## Ca₂Mn₂O₅ (#55)
r2SCAN+U results
largest local moment: 3.15 μ_B
μ_0M_s: 0.00 T
lowest energy among non-FM spin configurations, referenced to FM: -79 meV per magnetic atom

## TaPt₃ (#194)
r2SCAN results
magnetic moment per atom: 0.00 μ_B/atom

## AlW(PO₄)₃ (#148)
r2SCAN results
density ρ: 3.74 g/cm3
decomposition energy (negative if stable): -1 meV per atom
cohesive energy per atom: 5.79 eV/atom

## ZrSiP (#129)
r2SCAN results
modulus of elasticity in shear: 69 GPa
E-modulus: 176 GPa